A surface Al atom (bonded to 3 O, and to O of the adsorbate; 0.3 Å above the adsorbate-free surface's top heavy atom) beside reacted hexafluoroacetylacetone (enol) (split into C5HF6O2 (on Al) and H (on O)) on bare (0001) surface of α-Al2O3 (adsorbed at an areal density of 0.73/nm²) was studied in r2SCAN+rVV10 (remark: other products may be lower), where its d_min(Al–O) equals 1.72 Å, its max. Al-O bond distance equals 1.73 Å and its Al(surface)-O(adsorbate) bond distance equals 1.95 Å.